Computed values

Formula  Symmetry  System  Theory  Result
A15 Nb3Si  Pm-3n  Ga substituting for Si, 1 in 8  r2SCAN  lattice constant a 5.108 Å; average distance from the dopant site to its 12 nearest neighbors 2.894 Å; relative change in mean atomic volume 0.556 %
orthorhombic YAgZrS4  Imma  bismuth atom occupying a sulfur lattice site (Bi(S)) (next to 1 Ag, 2 Y and 1 Zr), 1 in 16  r2SCAN  lattice constant a 7.604 Å; b 7.991 Å; c-axis lattice parameter 11.12 Å; average distance from the dopant site to its 4 nearest neighbors 2.973 Å; relative change in mean atomic volume 1.909 %
cubic MgHfPtPd  F-43m  -  r2SCAN  lattice constant a 6.472 Å; density 12.36 g/cm^3; average nearest-neighbor distance 2.802 Å; minimum interatomic distance 2.802 Å
orthorhombic RbK2Cl3  Immm  barium atom occupying a potassium lattice site (Ba(K)), 10% Ba  r2SCAN  lattice constant a 4.571 Å; b 6.499 Å; c-axis lattice parameter 13.74 Å; average distance from the dopant site to its 6 nearest neighbors 3.099 Å; relative change in mean atomic volume 3.605 %
BaTa2O6  C2/m  Nb substituting for Ta, 1 in 12  HSE06  lattice constant a 9.986 Å; b 3.903 Å; c-axis lattice parameter 7.878 Å; average distance from the dopant site to its 6 nearest neighbors 2.020 Å; relative change in mean atomic volume -0.013 %
tetragonal Sr4CaO5  I4/m  -  HSE06  lattice constant a 8.038 Å; c-axis lattice parameter 5.096 Å; density 4.747 g/cm^3; average nearest-neighbor distance 2.491 Å; minimum interatomic distance 2.455 Å
Na2Ga2GeS6  Fdd2  Si substituting for Ge, 1 in 4  HSE06  lattice constant a 12.54 Å; b 22.68 Å; c-axis lattice parameter 7.417 Å; average distance from the dopant site to its 4 nearest neighbors 2.130 Å; relative change in mean atomic volume -0.620 %
tetragonal TaCuPt6  P4/mmm  -  r2SCAN  lattice constant a 3.946 Å; c-axis lattice parameter 7.732 Å; density 19.51 g/cm^3; average nearest-neighbor distance 2.762 Å; mean nearest-neighbour (NN) distance of copper for a coordination number of 12 2.772 Å
rhombohedral Ni6ZnGa8  R-3  -  r2SCAN  lattice constant a 6.961 Å; c-axis lattice parameter 14.53 Å; density 7.966 g/cm^3; average nearest-neighbor distance 2.415 Å; minimum interatomic distance 2.409 Å
tetragonal PtRh2S4  I4_1/amd  bismuth atom occupying a sulfur lattice site (Bi(S)), 1 in 16  r2SCAN  lattice constant a 7.028 Å; c-axis lattice parameter 9.969 Å; average distance from the dopant site to its 4 nearest neighbors 2.665 Å; relative change in mean atomic volume 2.671 %
Pd3Te8  R-3  Pt substituting for Pd, 1 in 9  r2SCAN  lattice constant a 9.507 Å; c-axis lattice parameter 10.80 Å; average distance from the dopant site to its 6 nearest neighbors 2.746 Å; relative change in mean atomic volume -0.042 %
LaFe2  Fd-3m  -  PBEsol  lattice constant a 7.285 Å
alpha-arsenic(III) telluride  -  zinc atom occupying an arsenic lattice site (Zn(As)) (6-fold site), 1 in 12  r2SCAN+rVV10  lattice constant a 14.66 Å; b 3.996 Å; c-axis lattice parameter 9.941 Å; average distance from the dopant site to its 6 nearest neighbors 2.880 Å; relative change in mean atomic volume -1.313 %
Zr6FeCo5  Cmmm  -  r2SCAN  lattice constant a 4.540 Å; b 13.62 Å; c-axis lattice parameter 6.401 Å; density 7.534 g/cm^3; average nearest-neighbor distance 2.770 Å; minimum interatomic distance 2.763 Å
A15 Mo3Sn  Pm-3n  aluminum atom occupying a molybdenum lattice site (Al(Mo)), 1 in 24  r2SCAN  lattice constant a 5.095 Å; average distance from the dopant site to its 14 nearest neighbors 2.963 Å; relative change in mean atomic volume 0.055 %
Cu2CdSiS2Se2  C2  Bi substituting for Cd, 1 in 4  r2SCAN  lattice constant a 11.69 Å; b 5.647 Å; c-axis lattice parameter 5.716 Å; average distance from the dopant site to its 4 nearest neighbors 2.819 Å; relative change in mean atomic volume 1.425 %
trigonal InGa3As3Sb  P3m1  tin atom occupying an arsenic lattice site (Sn(As)) (next to 3 Ga and 1 In), 1 in 12  r2SCAN  lattice constant a 4.167 Å; c-axis lattice parameter 13.86 Å; average distance from the dopant site to its 4 nearest neighbors 2.630 Å; relative change in mean atomic volume 1.128 %
monoclinic Ga4SeS3  C2/m  -  HSE06+D3  lattice constant a 16.18 Å; b 3.637 Å; c-axis lattice parameter 12.58 Å; density 4.106 g/cm^3; average nearest-neighbor distance 2.345 Å; β angle of the conventional unit cell 97.48 °
orthorhombic AuAg3  Pnma  mercury atom occupying a gold lattice site (Hg(Au)), 1 in 8  r2SCAN  lattice constant a 5.007 Å; b 9.551 Å; c-axis lattice parameter 5.841 Å; average distance from the dopant site to its 12 nearest neighbors 2.934 Å; relative change in mean atomic volume 0.665 %
monoclinic TaMn2S6  C2/m  -  r2SCAN+rVV10  lattice constant a 12.95 Å; b 3.369 Å; c-axis lattice parameter 8.115 Å; density 4.764 g/cm^3; average nearest-neighbor distance 2.354 Å; β angle of the conventional unit cell 107.9 °
α-AgGaO2  R-3m  Zr substituting for Ga, 1 in 7  r2SCAN  lattice constant a 3.022 Å; c-axis lattice parameter 19.02 Å; average distance from the dopant site to its 6 nearest neighbors 2.100 Å; relative change in mean atomic volume 4.702 %
hexagonal yttrium indate  P6_3cm  lutetium atom occupying an yttrium lattice site (Lu(Y)) (site 2 of 2), 1 in 6  PBEsol  lattice constant a 6.255 Å; c-axis lattice parameter 12.22 Å; average distance from the dopant site to its 7 nearest neighbors 2.309 Å; relative change in mean atomic volume -0.502 %
orthorhombic BaAu3In3  Pmmn  -  r2SCAN  lattice constant a 4.661 Å; b 7.875 Å; c-axis lattice parameter 9.259 Å; density 10.48 g/cm^3; average nearest-neighbor distance 2.893 Å; mean nearest-neighbour (NN) distance of indium for a coordination number of 7 2.974 Å
W2MoN3  P-6m2  -  PBEsol  lattice constant a 2.846 Å; c-axis lattice parameter 8.581 Å; density 13.95 g/cm^3; average nearest-neighbor distance 2.159 Å; minimum interatomic distance 2.140 Å